Calculated properties

Within PBE, CaCdSn$_{6}$S$_{8}$ [P$\bar{4}$2m] is found to have a formation energy per atom of -0.42 eV/atom.
Within PBE, Cu$_{3}$PSb [Pmm2] is found to have a formation energy per atom of 0.16 eV/atom.
TlNiHf$_{2}$F$_{11}$ [P$\bar{1}$] was studied in PBE+U, where its formation energy per atom equals -3.51 eV/atom.
Within PBEsol, Hf$_{3}$SiO$_{8}$ [Amm2] is found to have a formation energy per atom of -3.24 eV/atom.
InAl2AsP2 [Cm] was studied in r²SCAN+D4, where its formation energy per atom equals -0.58 eV/atom.
Within LDA, Sc$_{3}$YAl$_{2}$N$_{6}$ [Pmm2] (remark: doubtful: it includes the strain energy of another functional's geometry) is found to have a formation energy per atom of -1.89 eV/atom.
HfSnSi$_{2}$O$_{8}$ [I$\bar{4}$m2] was studied in r2SCAN (remark: doubtful: it includes the strain energy of another functional's geometry), where its formation energy per atom equals -2.93 eV/atom.
Sc$_{3}$GaN$_{4}$ [R$\bar{3}$m] was studied in SevenNet-l3i5 (machine-learned potential), where its formation energy per atom equals -1.47 eV/atom.
HfV$_{3}$O$_{8}$ [C2/m] was studied in SCAN (remark: doubtful: it includes the strain energy of another functional's geometry), where its formation energy per atom equals -2.92 eV/atom.
Lu$_{4}$Bi$_{3}$P [Pm$\bar{3}$m] was studied in PBE, where its formation energy per atom equals -0.84 eV/atom.
Li2Fe2PAs [P4mm] was studied in PBEsol, where its formation energy per atom equals -0.58 eV/atom.
Within vdW-DF2, SnIn [Imma] (remark: doubtful: it relaxed to a cell whose proportions differ from the given one's by over 8%) is found to have a formation energy per atom of 0.08 eV/atom.
Within PBE, KRbH2 [P4/mmm] is found to have a formation energy per atom of -0.10 eV/atom.
K$_{4}$BiPO$_{5}$ [Amm2] was studied in PBEsol+D3, where its formation energy per atom equals -1.58 eV/atom.
Within SevenNet-0 (machine-learned potential), ScLuO3 [I4/mcm] is found to have a formation energy per atom of -2.97 eV/atom.
Within LDA, FeCoNi$_{2}$B$_{4}$ [Cm] (remark: doubtful: it includes the strain energy of another functional's geometry) is found to have a formation energy per atom of -0.36 eV/atom.
BaMnPbSb [Imm2] was studied in vdW-DF-cx (remark: doubtful: it includes the strain energy of another functional's geometry), where its formation energy per atom equals -0.27 eV/atom.
Cr2ZrTiN4 [Pmm2] was studied in PET-OMat-S (machine-learned potential), where its formation energy per atom equals -1.09 eV/atom.
Within PET-OMat-S (machine-learned potential), Cu2ClBr [Amm2] is found to have a formation energy per atom of -0.25 eV/atom.
Ga3ScO6 [R32] was studied in MACE-MPA-0+D3(BJ) (machine-learned potential), where its formation energy per atom equals -2.47 eV/atom.
Within PBE, SbAuNiSn [P3m1] is found to have a formation energy per atom of -0.21 eV/atom.
Within PBEsol, Ba$_{3}$HfZr$_{2}$O$_{9}$ [Cmmm] is found to have a formation energy per atom of -3.43 eV/atom.
Mg3Al2O6 [R3m] was studied in PBE+D3, where its formation energy per atom equals -2.82 eV/atom.
Within revTPSS, TaMo$_{2}$ [Fmmm] (remark: doubtful: it includes the strain energy of another functional's geometry) is found to have a formation energy per atom of -0.08 eV/atom.